Calculations on trigonal ScAl₃₅N₃₆ (P3m1, No. 156) with r2SCAN yield a mean atomic volume of 10.5 Å^3/atom.
Calculations on tetragonal Nb₄W₅Bi (P4/m, No. 83) with r2SCAN yield a mean atomic volume of 17.4 Å^3/atom.